| formula | system | theory | remark | result |
|---|---|---|---|---|
| polar Pca2₁ phase of Hf₀.₇₅Zr₀.₂₅O₂ with 6.25 cat.% Mg and compensating vacancies on 3.12% of O sites | 0 GPa, Hf₂₃Zr₇Mg₂O₆₂ quasirandom supercell, single configuration, single domain, 1-axis on the long axis, 3-axis on the polarization vector as defined from cubic fluorite | HSE06 hybrid DFT | not checked against measurements | elastic constant C11 348 GPa; elastic constant C22 392 GPa; elastic constant C33 403 GPa; elastic constant C23 129 GPa; elastic constant C13 102 GPa; elastic constant C12 134 GPa |
| polar Pca2₁ phase of Hf₀.₅Zr₀.₅O₂ with 18.8 cat.% Ho and compensating vacancies on 4.69% of O sites | 0 GPa, Hf₁₃Zr₁₃Ho₆O₆₁ quasirandom supercell, single configuration, single domain, 1-axis on the long axis, 3-axis on the polarization vector as defined from cubic fluorite | DFT-LDA | not checked against measurements; the polar phase is strongly distorted; a more distorted form of the stress-free polar phase is lower | elastic constant C11 299 GPa; elastic constant C22 401 GPa; elastic constant C33 379 GPa; elastic constant C23 139 GPa; elastic constant C13 105 GPa; elastic constant C12 130 GPa |
| polar orthorhombic (Pca21) HfO2 with Y on 12.5% of the cation sites and W on 6.25% of the cation sites | stress-free, one quasi-random Hf26Y4W2O64 cell, single domain, axis 1 the long one and 3 along the polarization as counted from fluorite | DFT (PBEsol) | not checked against measurements | elastic constant C11 321 GPa; elastic constant C22 357 GPa; elastic constant C33 357 GPa; elastic constant C23 119 GPa; elastic constant C13 99 GPa; elastic constant C12 124 GPa |
| polar orthorhombic (Pca21) HfO2 with C on 1.56% of the anion sites and compensating vacancies on 1.56% of the O sites | stress-free, Hf32CO62 cell, single domain, axis 1 the long one and 3 along the polarization as counted from fluorite | HSE06 hybrid DFT | not checked against measurements | elastic constant C11 365 GPa; elastic constant C22 429 GPa; elastic constant C33 428 GPa; elastic constant C23 138 GPa; elastic constant C13 108 GPa; elastic constant C12 141 GPa |
| wurtzite-type ZnS with cadmium substituted on 41.7% of the cation sites | cell and ions relaxed to zero stress, one Zn₂₈Cd₂₀S₄₈ SQS cell, single ferroelectric domain | DFT-LDA | not checked against measurements | elastic constant C11 114 GPa; elastic constant C12 61 GPa; elastic constant C13 52 GPa; elastic constant C33 134 GPa; elastic constant C44 23 GPa |
| polar orthorhombic (Pca21) Hf0.5Zr0.5O2 with Y on 12.5% of the cation sites and Mo on 6.25% of the cation sites | stress-free, one quasi-random Hf13Zr13Y4Mo2O64 cell, single domain, axis 1 the long one and 3 along the polarization as counted from fluorite | r2SCAN+rVV10 | not checked against measurements | elastic constant C11 313 GPa; elastic constant C22 357 GPa; elastic constant C33 355 GPa; elastic constant C23 117 GPa; elastic constant C13 93 GPa; elastic constant C12 120 GPa |
| polar orthorhombic (Pca21) HfO₂ with Sc on 6.25% of the cation sites and H on 3.12% of the anion sites | 0 GPa, Hf₃₀Sc₂O₆₂H₂ quasirandom supercell, single configuration, single domain, 1-axis on the long axis, 3-axis on the polarization vector as defined from cubic fluorite | HSE06 hybrid DFT | not checked against measurements | elastic constant C11 373 GPa; elastic constant C22 409 GPa; elastic constant C33 408 GPa; elastic constant C23 130 GPa; elastic constant C13 105 GPa; elastic constant C12 140 GPa |
| polar orthorhombic (Pca21) ZrO2 with Ce on 12.5% of the cation sites, with the dopants filling adjacent cation planes in turn, normal to the polar phase's a axis | stress-free, Zr28Ce4O64 cell, single domain, axis 1 the long one and 3 along the polarization as counted from fluorite | r2SCAN meta-GGA | not checked against measurements | elastic constant C11 329 GPa; elastic constant C22 367 GPa; elastic constant C33 355 GPa; elastic constant C23 123 GPa; elastic constant C13 102 GPa; elastic constant C12 135 GPa |
| Ca/Ta co-substituted Pca2₁ HfO₂ (Ca on 6.25% of cation sites, Ta on 12.5% of cation sites) | 0 GPa, Hf₂₆Ta₄Ca₂O₆₄ quasirandom supercell, single configuration, single domain, 1-axis on the long axis, 3-axis on the polarization vector as defined from cubic fluorite | r2SCAN+rVV10 | not checked against measurements; the atoms moved further after the cell was relaxed, which leaves some stress | elastic constant C11 378 GPa; elastic constant C22 395 GPa; elastic constant C33 377 GPa; elastic constant C23 129 GPa; elastic constant C13 110 GPa; elastic constant C12 147 GPa |
| polar HfO₂ (Pca2_1, No. 29) with 12.5% overall cation-site La occupancy built up by successively filling adjacent cation layers parallel to the bc plane and 3.12% of the O positions left empty to compensate | fully relaxed Hf₂₈La₄O₆₂ supercell, single-domain, x_1 along the long axis and x_3 along P, with P referenced to fluorite | DFT (PBEsol) | not checked against measurements | elastic constant C11 338 GPa; elastic constant C22 361 GPa; elastic constant C33 356 GPa; elastic constant C23 128 GPa; elastic constant C13 115 GPa; elastic constant C12 141 GPa |
| polar orthorhombic (Pca21) Hf₀.₅Zr₀.₅O₂ with Al on 6.25% of the cation sites and H on 3.12% of the anion sites | 0 GPa, Hf₁₅Zr₁₅Al₂O₆₂H₂ quasirandom supercell, single configuration, single domain, 1-axis on the long axis, 3-axis on the polarization vector as defined from cubic fluorite | DFT (PBEsol) | not checked against measurements | elastic constant C11 344 GPa; elastic constant C22 374 GPa; elastic constant C33 372 GPa; elastic constant C23 129 GPa; elastic constant C13 110 GPa; elastic constant C12 137 GPa |
| La/V co-substituted Pca2₁ ZrO₂ (La on 9.38% of cation sites, V on 9.38% of cation sites) | 0 GPa, Zr₂₆La₃V₃O₆₄ quasirandom supercell, single configuration, single domain, 1-axis on the long axis, 3-axis on the polarization vector as defined from cubic fluorite | DFT (PBEsol) | not checked against measurements; the polar phase is strongly distorted | elastic constant C11 198 GPa; elastic constant C22 284 GPa; elastic constant C33 319 GPa; elastic constant C23 114 GPa; elastic constant C13 77 GPa; elastic constant C12 73 GPa |